Computed values

With r2SCAN with HSE06 band edges, we obtain for oxygen-site fluorine (FO) in CrVO4-type InPO₄ (on the 8f position with (x, y, z) = (0, 0.25, 0.06)) (remark: further charges may be stable) a unpaired electrons (charge +1) of 0.00 and a unpaired electrons (charge 0) of 1.